Calculated properties

compound  system  theory  remark  Hill bulk modulus [GPa]  Hill shear modulus [GPa]
monoclinic (P21/c) HfO2 with Sb on 18.8% of the cation sites and compensating vacancies on 4.69% of the O sites  stress-free, one quasi-random Hf26Sb6O61 cell  r2SCAN+rVV10  not checked against measurements  175  77
Hf0.25Zr0.75O2 in the tetragonal P42/nmc structure with Sr replacing 3.12% of the cations, charge-balanced by vacancies on 1.56% of the O sites  stress-free, one quasi-random Zr24Hf7SrO63 cell  r2SCAN+rVV10  not checked against measurements; the tetragonal cell is distorted, and is tetragonal only on average  181  50
tetragonal P42/nmc phase of HfO2 in which zirconium replaces 50% of the cations and fills consecutive cation planes normal to the polar phase's a axis one at a time  stress-free, Hf16Zr16O64 cell  r2SCAN+rVV10  not checked against measurements  203  74
polar orthorhombic (Pca21) HfO2 with Ce on 12.5% of the cation sites, with the dopants filling adjacent cation planes in turn, normal to the polar phase's c axis  stress-free, Hf28Ce4O64 cell  HSE06  not checked against measurements  213  107
P42/nmc tetragonal HfO2 containing 6.25% gadolinium and 6.25% niobium on the metal sites  stress-free, one quasi-random Hf28Gd2Nb2O64 cell  r2SCAN+rVV10  not checked against measurements; the tetragonal cell is distorted, and is tetragonal only on average  198  54
titanium-doped Hf0.5Zr0.5O2 in the polar Pca2_1 phase, Ti on 3.12% of cation sites  stress-free, one quasi-random Zr16Hf15TiO64 cell  LDA  not checked against measurements  227  114
polar orthorhombic (Pca21) Hf0.5Zr0.5O2 with Ca on 6.25% of the cation sites and W on 6.25% of the cation sites  stress-free, one quasi-random Hf14Zr14Ca2W2O64 cell  HSE06  not checked against measurements  185  101
polar orthorhombic (Pca21) HfO2 with Gd on 6.25% of the cation sites, Si on 3.12% of the cation sites and compensating vacancies on 1.56% of the O sites  stress-free, one quasi-random Hf29Gd2SiO63 cell  r²SCAN  not checked against measurements  202  98
P21/c-phase ZrO2 with 12.5% of the cation sites taken by V and 6.25% of the anion sites taken by N  stress-free, one quasi-random Zr28V4O60N4 cell  r2SCAN+rVV10  not checked against measurements  200  82
polar orthorhombic (Pca2_1) Hf0.5Zr0.5O2, W on 6.25% of cation sites, compensating cation vacancies on 3.12% of cation sites  stress-free, one quasi-random Zr15Hf14W2O64 cell  PBEsol  not checked against measurements  185  98
polar orthorhombic (Pca21) Hf0.5Zr0.5O2 with Ga on 6.25% of the cation sites and F on 3.12% of the anion sites  stress-free, one quasi-random Hf15Zr15Ga2O62F2 cell  HSE06  not checked against measurements  191  100
HfO2 in the monoclinic P21/c phase with cation-site fractions of 12.5% Gd and 6.25% Ti and a compensating O-site vacancy fraction of 3.12%  stress-free, one quasi-random Hf26Gd4Ti2O62 cell  r2SCAN+rVV10  not checked against measurements  158  89